Computed values

Within PBEsol+D3, Al in Fm-3m, no. 225 (-3.6% strain along the [111] axis, no transverse cell relaxation) is found to have a ρλ figure of merit for basal-plane transport of 4.955 10⁻¹⁶ Ω m² and a c-axis resistivity scaling figure of merit (ρ0λ) of 5.366 10⁻¹⁶ Ω m².